Calculated properties

| Compound | Case | Functional | Remark | Result |
|---|---|---|---|---|
| Y adatom on Al(111) | - | transition-state theory on r2SCAN+rVV10 | this method missed its lab check on barriers; only a scale, as the barrier is under 3 kT | Γ_hop per path in the easiest direction at 400 °C 1.2e+11 s⁻¹ |
| isolated Mo atom adsorbed at the B-type ledge of Mg(0001) (triangular microfacet geometry) | - | transition-state theory on PBEsol with r2SCAN+rVV10's prefactor | the same calculation in r2SCAN+rVV10 missed its lab check on barriers; the adatom is metastable, as it's lower once it enters or rearranges the surface; functionals disagree on its spin; only a scale, as the barrier is under 3 kT | step-edge diffusion hop rate per path along the lower side of the step at 400 °C 9.7e+10 s⁻¹ |
| bare rutile SnO2(110) | ordered monolayer of the sulfonic acid C18H38O3S (R-SO3H → RSO3* + H*, R = octadecyl, H* on a surface anion), 3.11 molecules per nm², 2 per cell | optB88-vdW on rev-vdW-DF2 geometries | this kind of calculation missed its lab check; sensitive to the slab's thickness; such changes were mostly too negative | vacuum level shift ΔE_vac on coating, excluding band bending -1.26 eV |
| MIM structure with a monoclinic ZrO2(010) dielectric, TiN(001) electrodes and 5.5 × 10¹⁴ cm⁻² of excess O | O atom (bonded to 2 Ti at 1.94 to 2.07 Å and 1 Zr at 2.01 Å; 2.7 Å from the defect's centre; 1.7 Å into the monoclinic ZrO2(010) from the electrode's outer plane) at F on O's site (2.0 Å into the monoclinic ZrO2(010) from the electrode's outer plane) in a stack | LAK ΔSCF on r2SCAN geometries | atoms' shifts narrowly missed their lab check; one small model of the interface; the oxide's binding energies are probably too high | Fermi-level-referenced O 1s binding energy (calibrated with one measured line) 529.80 eV |